native oxide of molybdenum, modeled as amorphous MoO$_{3}$ with 4.1 OH per nm², reaction Ru(EtCp)2 → C14H17Ru* + H* (by C-H scission; Ru(EtCp)2 = bis(ethylcyclopentadienyl)ruthenium) at a full inhibitor layer of bis(dimethylamino)dimethylsilane (bound by SiMe2(NMe2)2 + H* → SiC4H12N* + C2H7N; 2.0 per nm²), 1.46 nm² cell, gas at 10 Pa by transition-state theory on rev-vdW-DF2//r2SCAN+rVV10 (remark: not checked against measurements; a structure isn't fully relaxed; from a constrained structure, not a true saddle; one patch of a glass that a learned potential made; with estimated vibrations) -> activation energy of the reaction from the adsorbed state, from the local Arrhenius slope at 250 °C 1.79 eV, log10[k(250 °C)/s⁻¹] for the adsorbed precursor state reacting -3.7, log10 of the forward turnover frequency in s⁻¹ at 250 °C, neglecting the reverse reaction -12.3
amorphous SiO$_{2}$ with 4.1 OH/nm², reaction O-H* + Mo(MeCp)(CO)2(NO) → O-Mo(CO)2(NO)* + MeCpH (Mo(MeCp)(CO)2(NO) = dicarbonyl(methylcyclopentadienyl)(nitrosyl)molybdenum) at a full inhibitor layer of bis(dimethylamino)dimethylsilane (bound by SiMe2(NMe2)2 + H* → SiC4H12N* + C2H7N; 2.1 per nm²), less one molecule per cell,, 1.45 nm² cell, gas at 10 Pa by transition-state theory on rev-vdW-DF2//r2SCAN+rVV10 (remark: not checked against measurements; a higher saddle may lie on the way; an unconfirmed saddle; one patch of a glass that a learned potential made; the reference layer relaxed to a lower form; the slab has a lower form; with estimated vibrations) -> activation energy of the reaction from the adsorbed state, from the local Arrhenius slope at 250 °C 1.79 eV, log10[k(250 °C)/s⁻¹] for the adsorbed precursor state reacting -5.3, log10 of the backward rate constant (s⁻¹) at 250 °C 3.4, log10 of the reactive uptake coefficient at 250 °C -18.0